Simulation summary

Calculations on P_i in zinc blende cadmium sulfide with r2SCAN with HSE06 band edges (remark: a lower state may be missing) yield a (1+/0) level relative to the valence band maximum of 1.32 eV, a (1+/0) level's depth below the conduction band minimum of 0.79 eV, a (0/1-) level relative to the valence band maximum of 1.86 eV and a (0/1-) level's depth below the conduction band minimum of 0.25 eV.

With DFT-HSE06, we obtain for the V_Si-B_Si associate in diamond cubic silicon in Fd-3m, no. 227 (ground-state configuration in each charge state) (remark: the spin is unsure) a (0/1-) level relative to the valence band maximum of 0.76 eV, a linear pressure coefficient of ε(0/-1) − E_VBM of 11 meV/GPa and a pressure coefficient of EC − ε(0/-1) of -28 meV/GPa.

With DFT-HSE06, we obtain for the V_C-Ge_C associate in cubic diamond (carbon) (total magnetic moment 2 μB for q = 0 and 1 μB for q = -1) a (0/1-) level relative to the valence band maximum of 1.93 eV and a (0/1-) level's depth below the conduction band minimum of 3.37 eV.

With DFT-HSE06, we obtain for interstitial W in hexagonal La2O3 in P-3m1 (remark: a lower state may be missing; spin-orbit coupling matters here, and is left out; less sure for a partly filled d or f shell; r2SCAN misplaces the host's 4f levels; an unsure finite-size correction; the host's gap may be too narrow; this method missed its lab check) a (6+/4+) level relative to the valence band maximum of 2.42 eV and a (6+/4+) level's depth below the conduction band minimum of 2.85 eV.

Calculations on Ca_In in monoclinic ordered In0.125Al0.875N in Cm, no. 8 (chemically ordered alloy) with DD-RSH-CAM (remark: a lower state may be missing; this method missed its lab check) yield a (2+/1+) level relative to the valence band maximum of 0.45 eV, a (2+/1+) level's depth below the conduction band minimum of 4.77 eV, a (1+/0) level relative to the valence band maximum of 1.07 eV, a (1+/0) level's depth below the conduction band minimum of 4.16 eV, a (0/1-) level relative to the valence band maximum of 1.77 eV and a (0/1-) level's depth below the conduction band minimum of 3.45 eV.

Calculations on Pt adatom defect on a suspended 1T-HfS2 monolayer with dielectric-dependent range-separated hybrid r2SCAN (remark: such values missed their lab check) yield a (2+/1+) level relative to the valence band maximum of 0.38 eV, a (2+/1+) level's depth below the conduction band minimum of 2.68 eV, an ε(+2/+1) − E_vac of -7.12 eV, a (1+/0) level relative to the valence band maximum of 0.74 eV, a (1+/0) level's depth below the conduction band minimum of 2.32 eV and an ε(+1/0) − E_vac of -6.76 eV.

Calculations on an interstitial Mg atom in low-density a-SiO2 (mean of per-cell minimum-energy sites) with PBEsol on r2SCAN geometries (remark: not checked against measurements; the glass is a bond-switching model) yield a (2+/0) level relative to the valence band maximum of 2.91 eV.

Calculations on the V_O-V_O associate in m-zirconia (ground-state configuration in each charge state) with DFT-HSE06 (remark: its two charges lie on unlike sites or axes; not checked against measurements) yield a (1+/0) level relative to the valence band maximum of 4.09 eV, a linear pressure coefficient of ε(+1/0) − E_VBM of 7 meV/GPa and a pressure coefficient of EC − ε(+1/0) of -11 meV/GPa.